Crystal & System & Functional & Work function [eV] \\
\hline
1T-CrTe$_2$ & free-standing 2D crystal, 3-layer slab & rev-vdW-DF2 & 5.3 \\